First-principles data

With r2SCAN+rVV10, we obtain for initially bare monoclinic HfO2(-111), after adsorbing 1.5 HCl per nm² (1.31 nm² cell) a mean Bader charge before the modification (surface O bonded to 1 H of the added atoms) of -1.25 e, a mean Bader charge after the modification (surface O bonded to 1 H of the added atoms) of -1.29 e, a mean length of the intact back bonds to Hf before the modification (surface O bonded to 1 H of the added atoms) of 1.968 Å and a mean length of the intact back bonds to Hf after the modification (surface O bonded to 1 H of the added atoms) of 2.165 Å.